At the DFT (r2SCAN) level, an extra Pd atom in amorphous TaN (relaxed from the largest voids, mean over sites) (remark: this method missed its lab check; a learned potential made the glass; the glass settled further at some sites; single hops understate the barrier to diffusion) shows a single-hop diffusion barrier, easiest hop of 1.98 eV and a solution energy at the saddle point of the lowest-barrier hop, relative to bulk Pd of 2.48 eV.

According to optB86b-vdW, a parallel bilayer of SnS2 on H-MoTe2 in AbA CaB stacking (sites lettered from the bottom, anions in capitals, strained to a common lattice) (remark: not checked against measurements; rough, as the gap is nearly or fully closed) has an electrostatic potential step Δφ across the slab (vacuum above minus below) of -211.8 mV, a rigid-layer shear mode frequency of 13.0 cm-1 and a rigid-layer LBM frequency of 27.0 cm-1.

According to DLPNO-CCSD(T)/CBS//B3LYP-D4 plus ωB97M-V/SMD solvation, the transformation of As(OH)2(OAs(OH)2) into AsCl(OH)2 and As(OH)3 by reaction with HCl under aqueous conditions (in pure water, 1 M undissociated molecules, continuum solvation only) (remark: checked against only a few measurements) has a free energy of reaction ΔGr (T = 25 °C) of -36.5 kJ mol⁻¹.

According to r2SCAN on r2SCAN+rVV10 geometries, a C atom (bonded to 2 H, C and Al; C-C 1.54 Å, C-Al 1.98 Å) of intact adsorbed AlEt3 on hydroxylated monoclinic HfO2 (-111) facet with 2.3 terminal OH and 2.3 μ-OH groups per nm² (0.76 nm⁻² coverage) (remark: a bond of the surface opens) has a C Bader charge (ground state) of -0.61 e, a final-state Bader charge of C, including the core-hole charge of -1.29 e and a Bader electron gain ΔN of the adsorbate in response to core ionization (overestimates the transferred charge) of 0.12.

According to DFT (r2SCAN), an O vacancy near the interface of HfO2/SiO2 on Si(001) (1.3 Å into the amorphous SiO2 from interface 4, the lower (001) face of Si against SiO2, at a site bonded to 2 Si) (remark: one site in one model; the same calculation in HSE06 missed its lab check) has a defect effective U parameter centered on charge state +1 of -1.23 eV.

At the DFT (r2SCAN) level, an O atom (bonded to 2 In and 2 Ga; 2.63 Å from the defect) at interstitial H (charge -1; as a hydroxyl; nearest metals In at 2.6 Å, In at 2.6 Å, In at 2.7 Å, Ga at 2.8 Å and Ga at 2.9 Å) in In-Ga-O in the amorphous phase (In:Ga at. ratio 3:1) (remark: such values missed their lab check; a learned potential made the glass; it may ionize in a larger cell; metals trap two of the electrons, and in HSE06 such forms are almost never as stable as charge +1) shows a ¹⁷O quadrupolar coupling constant C_Q of -2.74 MHz and an electric field gradient asymmetry parameter of 0.84.

According to LAK on r2SCAN geometries, an O atom (bonded to 1 In, 1 Ga and 2 Zn at 1.91 to 2.25 Å) in amorphous oxide with a metal composition of In:Ga:Zn = 1:2:1 (melt-quench model no. 1, without defects) (remark: such values missed their lab check; a learned potential made the glass) has a ¹⁷O quadrupolar coupling constant C_Q of 1.92 MHz.

According to hybrid DFT (HSE06), wurtzite AlN with Zn on 4.17% of the cation sites and Ta on 2.08% of the cation sites (stress-free, one quasi-random Al45Zn2TaN48 cell, single domain) (remark: not checked against measurements) has an elastic stiffness C11 of 390 GPa, an elastic stiffness C12 of 140 GPa, an elastic stiffness C13 of 112 GPa, an elastic stiffness C33 of 360 GPa and an elastic stiffness C44 of 117 GPa.